Calculated properties

| Formula | Case | Theory | Remark | Result |
|---|---|---|---|---|
| amorphous InGaZnO4 (cooled at 3 K/ps) | H atom (of a hydroxyl; nearest O at 0.967 and 2.33 Å; its O has Ga at 1.91 Å (which has 5 O), In at 2.31 Å (3 O)) at interstitial H (charge -1; as a hydroxyl; nearest metals Ga at 2.4 Å, In at 2.6 Å, Ga at 2.7 Å, Ga at 2.9 Å and Zn at 3.1 Å) | LAK on r2SCAN geometries | such values missed their lab check, which had only other elements; a learned potential made the glass; metals trap two of the electrons, and in HSE06 such forms are almost never as stable as charge +1 | quadrupole coupling C_Q of ²H 0.298 MHz; field-gradient asymmetry η 0.07 |
| bare Cu(111) surface | reaction Ru(tmm)(CO)3 → Ru(tmm)(CO)2* + CO* (Ru(tmm)(CO)3 = tricarbonyl(trimethylenemethane)ruthenium) at a full inhibitor layer of butanethiol (bound by BuSH → C4H9S* + ½ H2; 6.1 per nm²), less one molecule per cell,, 1.48 nm² cell | rev-vdW-DF2//r2SCAN+rVV10 | not checked against measurements; the inhibitors move aside, over an unknown barrier | reaction energy (from the separated reactants to the adsorbed products) 2.59 eV |